Sr2Bi3 [Pnna], (010) surface by r²SCAN -> surface energy 0.46 J/m2
Ti3Sn2O10 [P-421m] by HSE -> calculated band gap 3.56 eV